crystal, space group, system, theory, remark, result, experimental value
TiBrCl (100) surface, "P4/nmm, No. 129", 6.9 Å slab, HSE06, -, CBM depth below vacuum 2.6 eV, -
Ni₂PAs, "P3m1, No. 156", "neutral V_P center, 36-atom supercell, referenced to the pure elements", MACE-MPA-0 (machine-learned potential), -, E_form 0.9 eV, -
zincite (ZnO), -, "(101̄0) slab, 5.7 Å slab", HSE06@PBE, -, calculated band gap Eg 3.0 eV, bulk ZnO (P63mc): band gap 3.4 eV (0 K)
BN, "P6̄m2, No. 187", "neutral V_B center (site 1 of 2), 48-atom cell, N-rich growth conditions", LDA, doubtful: it includes the strain energy of another functional's geometry, E_form 7.5 eV, -